First-principles data

Q: What does DD-r²SCANH with spin-orbit coupling give for ordered LiSrSb0.5P0.5 (No. 187)?
A: The theoretical band gap is 1.75 eV.